Simulation summary

At the r²SCAN level, the (110) surface plane of zircon (ZrSiO₄) (d_slab = 4.7 Å) shows a valence band maximum below the vacuum level of 8.09 eV.

According to LDA, the (010) surface of InGaN2 (Cm) (5.0 Å film) has a valence band maximum below the vacuum level of 5.69 eV.

According to PBE+D3, the (100) surface plane of tetragonal cadmium oxide (CdO) (P4₂/mnm) (d_slab = 12.2 Å) has a valence band maximum below the vacuum level of 5.58 eV.

At the PBEsol level, the (110) surface plane of tetragonal ordered Hf₀.₅Ti₀.₅Se₂ (I4₁/amd) (d_slab = 12.5 Å) shows a valence band maximum below the vacuum level of 5.91 eV.